Simulation summary

| formula | space group | system | theory | remark | result |
|---|---|---|---|---|---|
| Ti2OTe2 | I4/mmm, No. 139 | - | r2SCAN+D4 | - | bulk modulus 39 GPa |
| Cs4Pt3S5 | R-3, No. 148 | temperature: 300 | DFT-r2SCAN | - | share of the heat-carrying phonons' scattering that is by four-phonon collisions at 300 K by the Boltzmann equation in r2SCAN 9.1 %; free path beyond which half of the heat is carried at 300 K by the Boltzmann equation in r2SCAN 16.0 nm |
| Zn6Pd3O6(BO3)2 | Cmmm, No. 65 | (110) surface | DFT-r2SCAN | - | surface energy 0.66 J/m² |
| Zr2C | P42/mnm | - | DFT-PBEsol | - | bulk modulus 166 GPa |
| ordered BeGe0.5Si0.5N2 | I-4, No. 82 | - | r2SCAN with independent particles and HSE06's gap, at long wavelengths | - | long-wave birefringence by independent particles 0.000; long-wave refractive index by independent particles 2.10 |
| Sr2AlRhO6 | P63mc | (11-20) surface | DFT-r2SCAN | - | surface energy 0.98 J/m² |
| TlTaO3 | C2/m, No. 12 | - | DFT-r2SCAN | - | calculated least direct gap 3.49 eV |
| NaCaTi2W2FeCo3As6 | Pm | (001) surface, no spin | DFT-r2SCAN | may be polar | surface energy 1.01 J/m² |
| Li5Sc4NbRh4CdSn5 | Cm | - | r2SCANh | - | energy of formation -0.75 eV per atom |
| Sc2OS | P63/mmc | (10-10) surface | r2SCAN+rVV10 | - | work function 3.16 eV |
| HgCdI4 | P-1 | - | at 0 K, the Pockels tensor | - | largest clamped Pockels coefficient r 0.00 pm/V; largest clamped n³r over the permittivity along the field 0.00 pm/V; clamped n³r in the best direction 0.0 pm/V |
| CaV2O5 | Pmmn | temperature: 300 | Boltzmann equation in r2SCAN+U | - | mean width of the phonons, as a share of their frequency, in r2SCAN+U at 300 K 1.6 %; share of the lattice thermal conductivity that is tunnelling between modes at 300 K by the Boltzmann equation in r2SCAN+U 4.72 % |
| B3AsSe2 | R3m, No. 160 | - | r2SCAN+rVV10 | - | density 4.76 g/cm³; energy above competing phases 53 meV/atom |
| LaYGa2O6 | Pmc21 | - | DFT-HSE06 | - | volume 11.4 Å³ per atom |
| Bi3SbTe6 | P21/m, No. 11 | - | r2SCAN+rVV10 | - | bulk modulus 26 GPa |
| Ag3CuZnBeSi2Se7S | P1, No. 1 | - | DFT-r2SCAN | - | energy of formation -0.49 eV per atom |
| CuMg5O6 | C2, No. 5 | temperature: 300 | Boltzmann equation in the hybrid HSE06 | without scattering by spins | mean lattice thermal conductivity in HSE06 at 300 K 16.9 W/(m K) |
| Li2BaW2O8 | P21/c, No. 14 | - | DFT-HSE06 | - | calculated band gap 6.53 eV |
| GaO | I4/mmm, No. 139 | - | DFT-r2SCAN | - | net moment 0.00 μB per atom |
| GaTaO4 | Cmmm, No. 65 | - | DFT-r2SCAN | - | shear modulus 110 GPa; Young's modulus 283 GPa |
| MgSnP2 | I-42d, No. 122 | wavelength: 470, thickness: 500, diameter: 20, bias: 1.2, gap: HSE06, bands: semilocal, hole mobility: 50 | HSE06, with r2SCAN's spin-orbit correction | with an input set by hand | calculated band gap in the photodiode 2.09 eV |
| Mg4NiGe | P4/nbm, No. 125 | - | DFT-PBEsol | - | bulk modulus 59 GPa |
| LaErSc2O6 | Pmc21, No. 26 | - | DFT-r2SCAN | - | shear modulus 86 GPa; Young's modulus 222 GPa |
| B2OS2 | R3m | temperature: 300 | Boltzmann equation in r2SCAN+rVV10 | - | mean lattice thermal conductivity at 300 K by the Boltzmann equation in r2SCAN 46.40 W/(m K); mean width of the phonons, as a share of their frequency, in r2SCAN with dispersion forces at 300 K 1.1 %; share of the lattice thermal conductivity that is tunnelling between modes at 300 K by the Boltzmann equation in r2SCAN 0.00 % |
| GeCl3 | R-3c, No. 167 | - | G0W0@r2SCAN | - | narrowing of the bands at the Fermi level by G0W0 from r2SCAN -19 %; occupied bandwidth by G0W0 from r2SCAN 1.27 eV; quasiparticle weight Z at the Fermi level by G0W0 from r2SCAN 0.57 |
| CsAg | Fm-3m | (210) surface | r2SCAN+rVV10 | - | surface energy 0.19 J/m² |
| Tl2VO3 | Pnma, No. 62 | - | r2SCAN+U | - | bulk modulus 21 GPa |
| Ba2GeP4 | I-42d, No. 122 | temperature: 300 | derived from AMSET without the carriers' screening of phonons (r2SCAN's bands fitted to HSE06's, with spin-orbit coupling), and from the phonons' Boltzmann equation (r2SCAN) | - | peak figure of merit with electrons at 600 K for the lattice scaled from 300 K 0.48 |
| SbBO3 | R-3c, No. 167 | - | DFT-r2SCAN | - | energy of formation -1.81 eV per atom |
| LiSi2As3 | Cmc21 | - | DD-RSH-CAM with spin-orbit coupling | - | calculated band gap 1.71 eV |
| Pd2HfSe2S4 | P-3m1, No. 164 | - | r2SCAN+rVV10 | - | volume 21.4 Å³ per atom |
| Li2Be5P4 | P-42m, No. 111 | - | TASK | - | calculated excess of the least direct gap over the band gap in TASK 0.00 eV |